DFT results

Within r2SCANh, Ni3Th3Sb4 (I-43d) is found to have a formation energy of -1.08 eV/atom. Within BEEF-vdW, Au2Nb (P6/mmm) is found to have a formation energy of -0.06 eV/atom. ZnPdBa (P4/nmm) was studied in PBEsol, where its formation energy equals -0.44 eV/atom. Within r2SCAN, SnZr2 (Pnma) is found to have a formation energy of -0.48 eV/atom. Within r2SCAN+rVV10, DyRbS2 (R-3m) is found to have a formation energy of -2.18 eV/atom. Within r2SCAN, Ta10Mg21N30 (Cm) is found to have a formation energy of -1.21 eV/atom. NbLi2NaSi4O12 (P2_1) was studied in r2SCAN, where its formation energy equals -2.86 eV/atom. Sc2Mg5O8 (Immm) was studied in r2SCAN, where its formation energy equals -3.14 eV/atom.